BLYP gives Cu2Nb (space group #191) a Debye temperature derived from elastic moduli of 395.9 K.